Simulation summary

Within transition-state theory on r2SCAN+rVV10 (no better than guessing on published processes), the initial uptake of (cyclopentadienyl)tris(dimethylamido)hafnium with no inhibitor on bare Cu(111) versus β-Si3N4(0001) with 6.0 OH and 6.0 NH per nm² (precursor pressure of 10 Pa) (remark: this method missed its lab check on sticking probabilities; first steps on ideal surfaces, not a film's selectivity; the slab has a lower form; this approach missed its lab check on selectivity; uptake on Cu(111) may be too high; uptake on hydroxylated Si3N4 may be too high) is found to have a log10(rate on Cu(111) / rate on hydroxylated Si3N4) at 150 °C of 0.0, a log10(rate on Cu(111) / rate on hydroxylated Si3N4) at 250 °C of -0.1 and a log10(rate on Cu(111) / rate on hydroxylated Si3N4) at 350 °C of -0.8.